DFT results

Q: What does HSE06 ΔSCF on r2SCAN+rVV10 geometries give for a surface Hf atom (bonded to 6 O, and to Cl of the adsorbate; 1.0 Å below the adsorbate-free surface's top heavy atom) beside reacted MoO2Cl2 (split into ClMoO2 (on Hf and O) and Cl (on Hf)) on pristine (001) facet of m-HfO$_{2}$ (θ = 0.95 nm⁻²) (remark: its lab check passed, but had no case like this; the surface is metastable, as it has a lower form; other products may be lower; less sure for a transition metal in a compound)?
A: The core-level Hf 4f7/2 binding-energy shift (relative to the substrate's own line) is -0.12 eV.